Computed values

Compound & Symmetry & Method & Remark & net magnetization [Bohr magnetons per atom] \\
\hline
orthorhombic CrMnGeO$_{6}$ & No. 33 & r²SCAN+U & - & 0.6 \\
HgPtO2 & C2/m & r²SCAN+rVV10 & - & 0.0 \\
hexagonal Pb$_{2}$Rh$_{3}$Ba & No. 183 & DFT (r2SCAN) & - & 0.0 \\
monoclinic RhTeCl & No. 11 & r²SCAN+rVV10 & - & 0.0 \\
rhombohedral barium nitride & No. 167 & DFT (r2SCAN) & - & 0.0 \\
hexagonal Re$_{5}$Cr$_{6}$C$_{7}$ & No. 187 & DFT (r2SCAN) & - & 0.0 \\
hexagonal Pt$_{2}$B & No. 194 & DFT (PBE) & - & 0.0 \\
monoclinic Sn$_{2}$Hf$_{5}$S$_{12}$ & No. 12 & r²SCAN+rVV10 & - & 0.0 \\
orthorhombic ThGeF$_{8}$ & No. 63 & r²SCAN+rVV10 & - & 0.0 \\
orthorhombic RuPdF$_{7}$ & No. 74 & r²SCAN+rVV10 & - & 0.1 \\
tetragonal CdAg$_{2}$O$_{2}$ & No. 92 & DFT (r2SCAN) & - & 0.0 \\
hexagonal AlMgLa & No. 189 & DFT (r2SCAN) & - & 0.0 \\
tetragonal Se$_{4}$S$_{4}$Cl$_{8}$ & No. 79 & r²SCAN+D4 & - & 0.0 \\
Pb3Bi & Pmm2 & DFT (r2SCAN) & - & 0.0 \\
hexagonal Os$_{3}$WEr$_{2}$ & No. 194 & DFT (PBE) & 4f moments left out & 0.0 \\
CsTl4F5 & I-4 & DFT (PBE) & - & 0.0 \\
hexagonal Cd$_{3}$Pd$_{2}$Np & No. 191 & DFT (PBE) & - & 0.8 \\
tetragonal Al$_{3}$Rh$_{4}$Ti & No. 139 & DFT (r2SCAN) & - & 0.0 \\
Zr3Ti2Sn3 & P63/mcm & DFT (r2SCAN) & - & 0.0 \\
NaNiO2 & P2/c & DFT (r2SCAN) & - & 0.0 \\
monoclinic Al$_{7}$Ho$_{2}$ & No. 12 & DFT (PBE) & 4f moments left out & 0.0 \\
cubic TcTi$_{2}$Si & No. 225 & DFT (r2SCAN) & - & 0.0 \\
K2HgIBr3 & P21 & r²SCAN+rVV10 & - & 0.0 \\
rhombohedral Fe$_{5}$Mn$_{2}$O$_{12}$ & No. 148 & r²SCAN+U & - & 0.0 \\
Fr4Pd2Br5Cl3 & Pmm2 & r²SCAN+rVV10 & - & 0.0 \\
GdThTe6 & Amm2 & r²SCAN+rVV10 & - & 0.0 \\
CsNa2Zn3Sb3 & P-6m2 & HSEsol & - & 0.0 \\
hexagonal IrYGe & No. 187 & DFT (PBE) & - & 0.0 \\
orthorhombic InScBa$_{2}$S$_{5}$ & No. 36 & DFT (PBE) & - & 0.0 \\
Li2Mn(OH)6 & P31c & r²SCAN+rVV10 & the magnetic order is undecided & 0.2 \\
orthorhombic CuKS & No. 62 & DFT (PBEsol) & - & 0.0 \\
elpasolite FeNaRb$_{2}$F$_{6}$ & - & DFT (r2SCAN) & - & 0.0 \\